1. Si-site C at the (101) twin boundary in the C54 phase of TiSi2, most stable site, one solute atom per 0.80 nm², with a the shortest axis and c the longest: r²SCAN nearest Si neighbour distance from the C solute 1.86 Å, nearest Ti neighbour distance from the C solute 2.04 Å, atoms-in-molecules (AIM) charge of the C solute atom -2.30 e, Voronoi volume VV of solute C 11.4 Å3